{"compound": "VCuRb2Se4", "space_group": "Fddd", "method": "DFT-HSE06", "calculated smallest direct gap [eV]": 2.19, "bandgap calculated with spin–orbit coupling (SOC) [eV]": 1.95}
{"compound": "C5H6AgNO3", "space_group": "P2_1", "method": "r²SCAN+rVV10", "calculated smallest direct gap [eV]": 3.62}
{"compound": "CaCl2·2H2O", "space_group": "Pbcn", "method": "DFT-HSE06", "calculated smallest direct gap [eV]": 6.89, "bandgap calculated with spin–orbit coupling (SOC) [eV]": 6.88}
{"compound": "As2Se2S", "space_group": "C2/m", "method": "GW (G₀W₀@r²SCAN)", "calculated smallest direct gap [eV]": 1.28, "QP renormalization factor Z_VBM": 0.75, "spectral weight of the quasiparticle peak at the CBM": 0.77, "bandgap calculated with spin–orbit coupling (SOC) [eV]": 1.11, "calculated Eg^dir (with SOC) [eV]": 1.25, "experiment": "As2Se2S (amorphous): optical gap 1.94 eV"}